compound & case & theory & remark & Hf 4f7/2 binding energy (referenced to the vacuum level of the adsorbate-free surface, calibrated to one measured line) [eV] \\
\hline
bare m-HfO$_2$($\bar{1}$11) surface & surface Hf atom (bonded to 6 O, and to I of the adsorbate; 1.3 Å below the adsorbate-free surface's top heavy atom) beside reacted HI (split into I (on Hf) and H (on O)), areal coverage of 0.76 per square nanometer & PBEsol ΔSCF on r²SCAN+rVV10 geometries & its lab check passed, but had no case like this; its calibration, in a metal, may not carry over; other products may be lower; less sure for a transition metal in a compound & 21.25 \\
dehydrated amorphous SiO$_2$ surface exposing strained silicon atoms and bearing 1.4 free OH groups per square nanometer & Hf atom (bonded to 10 C and 2 Cl, and to O of the surface) of intact adsorbed HfCp2Cl2, areal coverage of 0.69 per square nanometer & PBEsol ΔSCF on r²SCAN+rVV10 geometries & its lab check passed, but had no case like this; one small patch, and a learned potential made the glass; the surface is metastable, as it has a lower form; its calibration, in a metal, may not carry over; less sure for a transition metal in a compound & 22.75 \\